DFT results

Formula  Symmetry  System  Functional  Intraband plasma frequency [eV]
tetragonal cesium rhodium phosphide (CsRh₂P₂)  I4/mmm  wavelength: 633, thickness: 10  r²SCAN+rVV10, from the optical spectrum  3.43